First-principles data

ωB97X-D3(BJ) gives gaseous W(SiHCl2)Cl4 a molecular dipole moment of 1.67 D.

PBE0-D3(BJ) predicts that gaseous AlMe(OMe)2 has a μ of 1.06 D, a HOMO eigenvalue of -7.76 eV, a calculated energy difference between the LUMO and the HOMO of 7.29 eV, a zero-point vibrational energy of 314.7 kJ mol⁻¹, a S°_298 of 416 J/(mol K) and a harmonic wavenumber of the strongest infrared band of 1225 cm-1.

scalar-relativistic r2SCAN predicts that an isolated system of one neutral rhodium atom and one neutral cesium atom (positive sign corresponds to δ+ on Cs, lowest electronic state obtained) has an electric dipole moment at an internuclear distance of 0.8 Å of 2.23 D, an electric dipole moment at an internuclear distance of 0.9 Å of -1.50 D, an electric dipole moment at an internuclear distance of 1 Å of 1.81 D, an electric dipole moment at an internuclear distance of 1.1 Å of 0.85 D, an electric dipole moment at an internuclear distance of 1.2 Å of -0.24 D and an electric dipole moment at an internuclear distance of 1.3 Å of -0.75 D.

PBE0-D3(BJ) predicts that gaseous SeMe(NiPr2) has a μ of 0.92 D, a HOMO eigenvalue of -6.11 eV, a calculated energy difference between the LUMO and the HOMO of 5.87 eV, a zero-point vibrational energy of 609.1 kJ mol⁻¹, a S°_298 of 459 J/(mol K) and a harmonic wavenumber of the strongest infrared band of 3136 cm-1.

ωB97M-V without VV10//ωB97X-D3(BJ) predicts that gaseous CuCl(C2Me2) (name: (2-butyne)chlorocopper) has a molecular dipole moment of 7.36 D.

ωB97X-D3(BJ) predicts that gaseous cyclo[OSiH2OSiH2OSiH2] has a molecular dipole moment of 0.00 D.

scalar-relativistic r2SCAN gives an isolated system of one neutral fluorine atom and one neutral chromium atom (positive sign corresponds to δ+ on Cr, lowest electronic state obtained) an electric dipole moment at an internuclear distance of 0.125 Å of -0.45 D, an electric dipole moment at an internuclear distance of 0.15 Å of -0.01 D, an electric dipole moment at an internuclear distance of 0.2 Å of 1.37 D, an electric dipole moment at an internuclear distance of 0.25 Å of 2.29 D, an electric dipole moment at an internuclear distance of 0.3 Å of 2.33 D and an electric dipole moment at an internuclear distance of 0.35 Å of 1.95 D.

ωB97M-V without VV10//ωB97X-D3(BJ) gives gaseous Pd(CO)2 (name: dicarbonylpalladium) a molecular dipole moment of 0.34 D.

PBE0-D3(BJ) predicts that gaseous CoCl2(thf) (thf: tetrahydrofuran) has a μ of 6.88 D, a HOMO eigenvalue of -7.54 eV, a calculated energy difference between the LUMO and the HOMO of 4.99 eV, a zero-point vibrational energy of 318.7 kJ mol⁻¹, a S°_298 of 445 J/(mol K) and a harmonic wavenumber of the strongest infrared band of 909 cm-1.

ωB97M-V without VV10//ωB97X-D3(BJ) gives gaseous BHCl (name: chlorohydridoboron) a molecular dipole moment of 0.50 D.

scalar-relativistic r2SCAN gives an isolated system of one neutral lithium atom and one neutral barium atom (positive sign corresponds to δ+ on Ba, lowest electronic state obtained) an electric dipole moment at an internuclear distance of 0.35 Å of 1.76 D, an electric dipole moment at an internuclear distance of 0.4 Å of 2.09 D, an electric dipole moment at an internuclear distance of 0.45 Å of 4.26 D, an electric dipole moment at an internuclear distance of 0.5 Å of -0.12 D, an electric dipole moment at an internuclear distance of 0.6 Å of -0.69 D and an electric dipole moment at an internuclear distance of 0.7 Å of -0.05 D.

ωB97X-D3(BJ) predicts that gaseous SiCl(OSiH3)2(OSiCl2(CH2CH2CH3)) has a molecular dipole moment of 1.74 D.

PBE0-D3(BJ) predicts that gaseous [Cu(OiPr)]2 has a μ of 4.07 D, a HOMO eigenvalue of -5.70 eV, a calculated energy difference between the LUMO and the HOMO of 4.21 eV, a zero-point vibrational energy of 512.2 kJ mol⁻¹, a S°_298 of 492 J/(mol K) and a harmonic wavenumber of the strongest infrared band of 1198 cm-1.

scalar-relativistic r2SCAN gives an isolated pair of neutral Rh and Hf atoms (lowest electronic state found, positive if the Hf end is positive) an electric dipole moment at an internuclear distance of 0.8 Å of 3.12 D, an electric dipole moment at an internuclear distance of 0.9 Å of 2.24 D, an electric dipole moment at an internuclear distance of 1 Å of 2.51 D, an electric dipole moment at an internuclear distance of 1.1 Å of 2.34 D, an electric dipole moment at an internuclear distance of 1.2 Å of 1.74 D and an electric dipole moment at an internuclear distance of 1.3 Å of 0.66 D.

ωB97M-V without VV10//ωB97X-D3(BJ) predicts that gaseous SiMe2F(NHSiMe3) (name: fluorodimethyl(trimethylsilylamino)silane) has a molecular dipole moment of 1.75 D.

PBE0-D3(BJ) gives gaseous GaBr3(OMe2) a μ of 5.42 D, a HOMO eigenvalue of -8.01 eV, a calculated energy difference between the LUMO and the HOMO of 6.68 eV, a zero-point vibrational energy of 223.8 kJ mol⁻¹, a S°_298 of 466 J/(mol K) and a harmonic wavenumber of the strongest infrared band of 920 cm-1.

PBE0-D3(BJ) predicts that gaseous Sn(NEtMe)2 has a μ of 0.39 D, a HOMO eigenvalue of -5.70 eV, a calculated energy difference between the LUMO and the HOMO of 4.24 eV, a zero-point vibrational energy of 577.5 kJ mol⁻¹, a S°_298 of 473 J/(mol K) and a harmonic wavenumber of the strongest infrared band of 2974 cm-1.

ωB97M-V without VV10//ωB97X-D3(BJ) gives gaseous Cu(acac)(NH3) (name: (acetylacetonato)(ammine)copper) a molecular dipole moment of 3.90 D.

ωB97M-V without VV10//ωB97X-D3(BJ) predicts that gaseous TaFCl2 (name: dichlorofluorotantalum) (remark: a ground state's spin is unsure; spin-contaminated) has a molecular dipole moment of 0.16 D.

scalar-relativistic r2SCAN gives an isolated system of one neutral silicon atom and one neutral manganese atom (positive sign corresponds to δ+ on Mn, lowest electronic state obtained) an electric dipole moment at an internuclear distance of 0.45 Å of 1.15 D, an electric dipole moment at an internuclear distance of 0.5 Å of 0.23 D, an electric dipole moment at an internuclear distance of 0.6 Å of 2.47 D, an electric dipole moment at an internuclear distance of 0.7 Å of 0.80 D, an electric dipole moment at an internuclear distance of 0.8 Å of 0.56 D and an electric dipole moment at an internuclear distance of 0.9 Å of 1.90 D.

PBE0-D3(BJ) gives gaseous YCl3(NH2Me) a μ of 5.12 D, a HOMO eigenvalue of -8.56 eV, a calculated energy difference between the LUMO and the HOMO of 7.43 eV, a zero-point vibrational energy of 184.7 kJ mol⁻¹, a S°_298 of 435 J/(mol K) and a harmonic wavenumber of the strongest infrared band of 363 cm-1.

ωB97X-D3(BJ) predicts that gaseous Rh(acac)2I (acac: acetylacetonate) has a molecular dipole moment of 1.70 D.

scalar-relativistic r2SCAN predicts that an isolated system of one neutral helium atom and one neutral calcium atom (positive sign corresponds to δ+ on Ca, lowest electronic state obtained) has an electric dipole moment at an internuclear distance of 1.2 Å of 0.52 D, an electric dipole moment at an internuclear distance of 1.3 Å of -0.23 D, an electric dipole moment at an internuclear distance of 1.4 Å of -0.87 D, an electric dipole moment at an internuclear distance of 1.5 Å of -1.39 D, an electric dipole moment at an internuclear distance of 1.6 Å of -1.79 D and an electric dipole moment at an internuclear distance of 1.8 Å of -2.30 D.

scalar-relativistic r2SCAN predicts that an isolated system of one neutral neon atom and one neutral palladium atom (positive sign corresponds to δ+ on Pd, lowest electronic state obtained) has an electric dipole moment at an internuclear distance of 1.1 Å of -2.94 D, an electric dipole moment at an internuclear distance of 1.2 Å of -2.25 D, an electric dipole moment at an internuclear distance of 1.3 Å of -1.64 D, an electric dipole moment at an internuclear distance of 1.4 Å of -1.18 D, an electric dipole moment at an internuclear distance of 1.5 Å of -0.90 D and an electric dipole moment at an internuclear distance of 1.6 Å of -0.73 D.

ωB97M-V without VV10//ωB97X-D3(BJ) gives gaseous Co(SiH3)(CO)4 (name: tetracarbonyl(silyl)cobalt) a molecular dipole moment of 0.84 D.

PBE0-D3(BJ) predicts that gaseous BH3(SMe2) has a μ of 4.60 D, a HOMO eigenvalue of -7.82 eV, a calculated energy difference between the LUMO and the HOMO of 7.46 eV, a zero-point vibrational energy of 281.6 kJ mol⁻¹, a S°_298 of 328 J/(mol K) and a harmonic wavenumber of the strongest infrared band of 2517 cm-1.

PBE0-D3(BJ) gives gaseous InMe3(NH2Me) a μ of 4.14 D, a HOMO eigenvalue of -6.44 eV, a calculated energy difference between the LUMO and the HOMO of 5.82 eV, a zero-point vibrational energy of 452.6 kJ mol⁻¹, a S°_298 of 468 J/(mol K) and a harmonic wavenumber of the strongest infrared band of 970 cm-1.

ωB97M-V without VV10//ωB97X-D3(BJ) predicts that gaseous ZnMeBr (name: bromo(methyl)zinc) has a molecular dipole moment of 2.37 D.

ωB97X-D3(BJ) gives gaseous PtH(CH3)2Cl(CO) (remark: a species has a lower, rearranged form) a molecular dipole moment of 4.58 D.

ωB97X-D3(BJ) gives gaseous WOF4 a molecular dipole moment of 0.39 D.

PBE0-D3(BJ) predicts that gaseous InEtCl2 has a μ of 4.08 D, a HOMO eigenvalue of -8.17 eV, a calculated energy difference between the LUMO and the HOMO of 6.48 eV, a zero-point vibrational energy of 175.5 kJ mol⁻¹, a S°_298 of 390 J/(mol K) and a harmonic wavenumber of the strongest infrared band of 362 cm-1.

scalar-relativistic r2SCAN gives an isolated system of one neutral nitrogen atom and one neutral calcium atom (positive sign corresponds to δ+ on Ca, lowest electronic state obtained) (remark: the basis may hold a barely bound electron too tightly) an electric dipole moment at an internuclear distance of 0.5 Å of -1.31 D.